Calculations on Sc2ZnSnO6 (R3) (-2% [0001] uniaxial strain) with DFT (r2SCAN) yield a unit-cell parameter a of 5.331 Å, a cell length c of 13.98 Å, a ρ of 5.356 g/cc, an average nearest-neighbor distance ⟨d_NN⟩ of 2.034 Å, a distance from tin to the closest atom in its first coordination shell of 2.026 Å and a maximum first-shell Sn–neighbour separation r_max of 2.129 Å.

With DFT (LDA), we obtain for Cs2PbCl2At2 (I4/mmm) an electron band mass of 0.26 m₀.

Calculations on HfNi6Sn (P-6m2) with DFT-PBEsol (remark: without LO-TO splitting) yield a highest Γ-point phonon frequency of 267 1/cm.

Calculations on rocksalt scandium monosulphide (Fm-3m) with DFT-PBEsol (remark: without LO-TO splitting) yield a highest Γ-point phonon frequency of 326 1/cm.

With HISS, we obtain for LiC2O2 (C2/m) (remark: without LO-TO splitting) a highest Γ-point phonon frequency of 1961 1/cm.

Calculations on Rh5Al (P4/mmm) with PET-OMAD-S (machine-learned potential) yield an E_form of -0.28 eV atom⁻¹.

Calculations on SnZnS2 (R-3m) with hybrid DFT (HSE06) yield a cell volume per atom of 20.3 Å^3/atom.

With hybrid DFT (HSE06), we obtain for MgNb2Ir3 (P4/mmm) a lowest q = 0 optical phonon frequency ν_opt (minus sign if imaginary) of 76.96 1/cm.

Calculations on CsHSe (P21/m) with DFT (r2SCAN) yield a relative permittivity ε_r (electronic contribution, averaged over directions) of 2.847 and a polarization-averaged long-wavelength refractive index of 1.687.

Calculations on Cu2ZnSiS4 (Pc) (-1.2% biaxial strain in the (100) plane) with DFT-PBEsol (remark: without LO-TO splitting) yield a highest Γ-point phonon frequency of 513 1/cm.

With CHGNet 0.3.0 (machine-learned potential), we obtain for Mg3ZnSe4 (Amm2) (-1% biaxial strain in the (010) plane) a cell volume per atom of 27.1 Å^3/atom.

Calculations on AlAsSiSe (P3m1) with HSE06+D3(BJ) yield a calculated lowest direct band-gap energy E_dir of 2.291 eV.